Calculated properties

r2SCAN+rVV10 gives Ti₅Si₃(101̄1) on a Nb₂B₃(010) substrate a work of separation of 4.41 J/m², a shortest distance across of 2.43 Å and a contact potential of -0.60 eV.
r2SCAN+rVV10 predicts that MgCl₂(0001) on a HgCdTe₂(100) [zincblende (110)] substrate has a work of separation of 0.14 J/m², a shortest distance across of 3.75 Å and an interface dipole of -0.03 eV.
r2SCAN+rVV10 gives ZnSiO₃(100) on a Sr₃P₂O₈(0001) substrate a work of separation of 1.50 J/m², a shortest distance across of 1.97 Å and an interface dipole of 2.28 eV.
r2SCAN+rVV10 predicts that the Ag(111)–Ti-ended 211 MAX-structured Ti₂GaC(0001) interface has a work of separation of 3.27 J/m², a work of adhesion (at most twice the metal's surface energy) of 2.48 J/m², a contact angle of 0 degrees and a spacing of 2.42 Å.